Simulation summary

crystal & space group & case & method & remark & result \\
\hline
protonolysis reaction SiH$_2$Cl$_2$(g) + HBr(g) → SiH$_2$BrCl(g) + HCl(g) & - & - & PBE0-D3(BJ)//ωB97X-D3(BJ) & the same calculation in ωB97M-V missed its lab check on activation energies & ΔH‡(298 K) relative to separated reactants on the singlet surface 126.3 kJ mol⁻¹ \\
a shorted capacitor of polar (Pca21) Hf0.5Zr0.5O2 (001) between O-ended IrO2(100) electrodes & - & 8 cation planes thick, ordered alloy, rutile IrO2 strained to fit the film, abrupt single-domain model, polarization counted from cubic fluorite, with 1/2 N added for each outermost cation at its top interface, polarized away from the top interface & PBEsol on r²SCAN+rVV10 geometries & the same calculation in HSE06 missed its lab check; an electrode reconstructed & E$_C$ − E$_F$ at the interface that the polarisation points away from 2.52 eV; n-type Schottky barrier with polarisation pointing towards the interface 1.25 eV; hole injection barrier at the electrode from which the polarization points away 1.48 eV; Φ$_p$ (P pointing toward the interface) 2.75 eV \\
a single Nb adatom on Mg(0001) & - & - & transition-state theory on PBEsol with r²SCAN+rVV10's prefactor & the same calculation in r2SCAN+rVV10 missed its lab check on barriers; only a scale, as the barrier is under 3 kT & Γ$_{hop}$ per path in the easiest direction at 25 °C 4.7e+11 s⁻¹; Γ$_{hop}$ per path in the easiest direction at 100 °C 5.8e+11 s⁻¹; Γ$_{hop}$ per path in the easiest direction at 250 °C 7.5e+11 s⁻¹; Γ$_{hop}$ per path in the easiest direction at 400 °C 8.6e+11 s⁻¹ \\
(0001)-oriented α-Al$_2$O$_3$ with a hydroxylated surface, 15.3 bridge-bonded OH per nm² & - & reaction O-H* + (O)2HfCl2* → (O)3HfCl* + HCl (later ligand exchange; following O-H* + HfCl4 → O-HfCl3* + HCl and then O-H* + O-HfCl3* → (O)2HfCl2* + HCl; the grafted Hf is bonded to two O and one OH of the surface), 1.37 nm² cell & RPBE//r²SCAN+rVV10 & not checked against measurements; may be largely strain & reaction energy to the separated products 1.66 eV; reaction energy with products still adsorbed 1.55 eV; ΔE$_{des}$ of the gaseous product 0.11 eV \\
wurtzite GaN & - & pair made of a N self-interstitial and a N self-interstitial, charge +1, C1 symmetry, local vibrational mode: the highest of 7, shared by the defect's N and N & PBEsol at r²SCAN's lattice & - & harmonic wavenumber ν̃ 1225 1/cm \\
diamond cubic Si & - & pair made of a substitutional Bi atom and a substitutional Al atom, in its lowest form at each charge & DFT-HSE06 & - & change in defect formation energy at -1.5% volumetric strain under hydrostatic deformation, charge state 0 181 meV; change in defect formation energy at +1.5% volumetric strain under hydrostatic deformation, charge state 0 -177 meV; formation energy shift for q = 0 under -2% in-plane biaxial strain on (001), energetically preferred orientation 296 meV; formation energy shift for q = 0 under +2% in-plane biaxial strain on (001), energetically preferred orientation -303 meV; ΔE$_{form}$ (-1% strain, uniaxial stress ∥ [110], q = 0, most stable orientation) 65 meV; ΔE$_{form}$ (+1% strain, uniaxial stress ∥ [110], q = 0, most stable orientation) -75 meV \\
aqueous conversion of [Ge(C2H3NO2)(OH)3]⁻ (trigonal bipyramidal, singlet, ligand bound by 1 O on N and 1 carbonyl O) to [Ge(C2H4NO2)(OH)4]⁻ (trigonal bipyramidal, singlet, ligand bound by 1 O on N, protonated at amide N) & - & balanced by liquid water; ligand, in any protonation state: acetohydroxamate & LC-ωPBE-D3(BJ)/SMD//B3LYP-D4 with no outer waters & not checked against measurements & standard Gibbs free energy change at 25 °C 13.7 kJ mol⁻¹ \\
cleavage of SiHCl$_3$* into SiCl$_3$* and H* on the (111) face of Ni/Si-terminated NiSi predosed with 1.9 acac per square nanometre & - & 1.54 nm² cell, acac: acetylacetonate & rev-vdW-DF2 & this method missed its lab check on clean surfaces' barriers & intrinsic activation energy of the surface step, from the adsorbed reactant 0.42 eV; TS energy vs. gas-phase reactant -0.06 eV \\
Al$_7$ScN$_8$ & Cm, No. 8 & substitutional K on the Al site, an ordered alloy, on the 2a site with 4 N neighbours at a mean 1.91 Å & r²SCAN with HSE06 band edges + a polaron self-interaction correction & a lower state may be missing & zero-phonon line for electron capture in charge state -1 2.88 eV; E$_{rel}$ (e⁻ capture at q = -1) 0.77 eV; average phonon energy for electron capture in charge state -1 74 meV; Huang–Rhys factor (lower bound) for electron capture in the -1 charge state 10.3; classical barrier for electron capture by multiphonon emission at a center of charge -1 1.46 eV; luminescence band width at 300 K for capture of an electron by the defect with charge -1 0.59 eV \\
CoSi$_2$(210) surface & Fm$\bar{3}$m, No. 225 & fluorite-type structure, 15.4 Å slab, relaxed in the 1×1 cell, cut between atomic planes 0.59 Å apart, with Co outermost on one side and Si on the other, on the side cut with Si outermost, for the Co atom 0.46 Å below the outermost atom & DFT-r2SCAN & r2SCAN probably overstates the clean faces' magnetism & vertical shift from the bulk lattice site (positive towards the vacuum) 0.02 Å; in-plane shift Δr$_∥$ from the bulk lattice site 0.03 Å; net Bader charge -0.79 e; minimum Co-Si distance 2.235 Å \\
gas-phase oxidative addition of CH₃CH₂I to RuCl₄ to form Ru(C₂H₅)Cl₄I & - & - & ωB97X-V & spin-contaminated; a species has a lower, rearranged form; a species is a high-lying triplet, not what would really form & C···I distance for the cleaved bond in the product 5.30 Å; residual C···I Mayer bond order in the product after cleavage of that bond 0.04; newly formed Ru–C bond distance in the product 2.11 Å; Mayer bond order between the newly bonded Ru and C atoms in the product 0.90; newly formed Ru–I bond distance in the product 3.26 Å; Mayer bond order between the newly bonded Ru and I atoms in the product 0.22 \\
bare (110)-oriented rutile GeO$_2$ surface & - & etch step *GeBr2 + HBr(g) → *GeBr2-Br + H (on 1 O) (HBr splitting its H-Br bond; once the site has reacted with 2 HBr), 1.07 nm² cell & RPBE//r²SCAN+rVV10 & not checked against measurements; sensitive to the slab's thickness & reactant adsorption energy (negative if bound) 0.07 eV \\
a-InGaZnO (In:Ga:Zn = 3:1:2) & - & In atom (bonded to 6 O; 3.86 Å from the defect) at an O vacancy holding one H (charge -1; as H on metal; the missing O was bonded to 1 In and 2 Zn; nearest metals Zn at 1.8 Å, Zn at 2.0 Å, In at 2.1 Å, In at 3.3 Å and Ga at 3.4 Å) & DFT-r2SCAN & such values missed their lab check, which had only other elements; a learned potential made the glass; it may ionize in a larger cell; metals trap two of the electrons, and in HSE06 such forms are almost never as stable as charge +1 & ¹¹⁵In nuclear quadrupole coupling constant (C_Q) -119 MHz; quadrupole asymmetry parameter η 0.30 \\
non-crystalline Ga-Zn oxide of metal composition Ga:Zn = 1:2 & - & Ga atom (neighbours O at 1.77, 1.78 and 1.80 Å; nearest metal Zn at 3.19 Å; 2.34 Å from the defect) at an O vacancy (charge +1; the missing O was bonded to 3 Ga and 1 Zn; nearest metals Ga at 1.7 Å, Ga at 1.9 Å, Ga at 2.3 Å, Zn at 2.4 Å and Ga at 3.1 Å) & HSE06 on r²SCAN geometries & not checked against measurements; a learned potential made the glass; this method's Ga and In couplings were 30 to 70% too small in two measured radicals; the isotropic part lacks core polarization; this form is never the stable one in HSE06 & isotropic hyperfine parameter for ⁶⁹Ga -12.3 MHz; principal ⁶⁹Ga hyperfine coupling constant of smallest magnitude -7.1 MHz; intermediate-magnitude principal value of the ⁶⁹Ga hyperfine tensor -14.5 MHz; principal ⁶⁹Ga HFCC (largest in magnitude) -15.4 MHz \\
bare bixbyite Y2O3(111) & - & O atom (in C5HF6O2; bonded to C, and to Y of the surface) of reacted hexafluoroacetylacetone (enol) (split into C5HF6O2 (on Y) and H (on O)), coverage 0.52 per nm² & r²SCAN ΔSCF on r²SCAN+rVV10 geometries & its lab check passed, but had no case like this; other products may be lower; less sure, as electrons probably drifted into a level that the hole pulls down & E$_B$(O 1s) (adsorbate-free surface E$_{vac}$ = 0, calibrated to one experimental line) 537.38 eV; O 1s chemical shift referenced to the substrate's own O 1s line 3.57 eV; core-hole screening contribution to the O 1s BE shift relative to the substrate signal 0.66 eV \\
hydroxylated monoclinic HfO2(-111), with 2.3 terminal OH and 2.3 bridging OH per nm² & - & Hf atom (in C9H23HfN3; bonded to 3 N, and to 2 O of the surface) of the adsorbed product of the step O-Hf(NEtMe)3* + O → O-Hf(NEtMe)2(NMeCHMe)* + OH (earlier: Hf(NEtMe)4 binds at O-H and loses NEtMe as HNEtMe), coverage 0.76 per nm² & HSE06 ΔSCF on r²SCAN+rVV10 geometries & its lab check passed, but had no case like this; the product may have lower forms; less sure for a transition metal in a compound & Hf 4f7/2 chemical shift referenced to the substrate's own Hf 4f7/2 line -1.09 eV \\
decomposition of adsorbed HCOOH to adsorbed HCO and adsorbed OH on Mo(321) with 7.2 preadsorbed Cl atoms per nm² & - & 1.11 nm² cell & RPBE//rev-vdW-DF2 & not checked against measurements; the layer rearranges into a higher form than its reference, and a lower one may exist & reaction energy E$_{rxn}$, non-interacting separate adsorbates -1.61 eV \\
transition state for conversion of PtF$_6$ and H$_2$O$_2$ into Pt(OOH)F$_5$ and HF by homogeneous vapor-phase protonolysis & - & triplet path & ωB97X-D3(BJ) & - & Pt-F distance (breaking bond) 2.45 Å; MBO(Pt–F) for the breaking bond 0.19; H-O distance (breaking bond) 3.38 Å; MBO(H–O) for the breaking bond 0.00; incipient Pt–O bond distance 2.77 Å; Mayer bond order (MBO) of the Pt–O bond being formed 0.11 \\
a-InGaZnO (In:Ga:Zn = 3:2:1) & - & In atom (neighbours O at 2.08, 2.13, 2.22, 2.26, 2.27 and 2.58 Å; nearest metal In at 3.17 Å; 2.59 Å from the defect) at interstitial H (charge +1; as a hydroxyl; nearest metals Ga at 2.4 Å, Zn at 2.4 Å, Zn at 2.6 Å, In at 2.6 Å and In at 2.7 Å) & LAK on r²SCAN geometries & such values missed their lab check, which had only other elements; a learned potential made the glass & ¹¹⁵In nuclear quadrupole coupling constant (C_Q) -228 MHz; quadrupole asymmetry parameter η 0.88 \\
shorted capacitor of polar (Pca21) Hf0.5Zr0.5O2 (001) on Ti-ended TiN(111) and under Mo(110) & - & 8 cation planes thick, ordered alloy, rock-salt TiN and bcc Mo strained to fit the film, abrupt single-domain model, polarization counted from cubic fluorite & PBEsol on r²SCAN+rVV10 geometries & not checked against measurements; such voltages were far off in lab checks, mostly with the wrong sign & built-in bias from the top-minus-bottom electron barrier difference at zero electric displacement 0.79 V \\
NH$_3$* + F* -> NH$_2$* + HF* on Si/Ti-terminated Ti$_5$Si$_3$ (0001) & - & - & optB88-vdW//rev-vdW-DF2 & not checked against measurements; the program warned about an electronic state & reaction energy E$_{rxn}$, non-interacting separate adsorbates 1.80 eV \\
layered hexagonal (held flat) GaN with Mg on 8.33% of the cation sites and Si on 8.33% of the cation sites & - & clamped to the wurtzite phase's (0001) plane at 0% biaxial strain, one quasi-random Ga40Mg4Si4N48 cell & r²SCAN+rVV10 & not checked against measurements & relative energy with respect to the wurtzite film 543.6 meV per formula unit \\
interstitial H near the interface of SiO2 on relaxed Si0.25Ge0.75(001) & - & 8.6 Å into the Si0.25Ge0.75 from interface 1, bonded to 1 Ge + 1 Si at charge +1, bonded to 1 Si at charge -1 & DFT-HSE06 & one site in one model & total spin magnetization in charge state 0 1 μ_B; shortest bond distance from the H atom, to a neighbouring Si, charge state 0 1.608 Å; Q(H) from IAO analysis, charge state 0 -0.09 e; largest Hirshfeld atomic magnetic moment, on Ge, in charge state 0 0.24 μ_B \\
a-InGaZnO$_4$ surface at a coverage of 6.9 OH/nm² & - & band of the O-H stretch of OH bonded to Ga (one mode per cell) at the reacting site before the step O-H* + AlMe3 → O-AlMe2* + CH4, 1.2 nm² cell & DFT-PBEsol & not checked against measurements; one small patch, and a learned potential made the glass; rough, from few k-points & IR band intensity per simulation cell (sum over both field directions parallel to the surface) 14 km/mol \\